Calculated properties

With TASK, we obtain for O interstitial near the interface of noncrystalline SiO₂ on noncrystalline InGaZnO₄ (model 2) (a-InGaZnO₄, distance to interface 2 = 4.0 Å, q = +2: bonds to 2 In + 1 Zn, q = -2: bonds to 2 In + 1 Zn) (remark: one site in one model; one charge is only metastable; the glass itself may hold the carrier; the defect moves or rebonds away from this site; the same calculation in HSE06 missed its lab check) an ε(+2/+1) − E_VBM, a-InGaZnO₄ of -0.55 eV.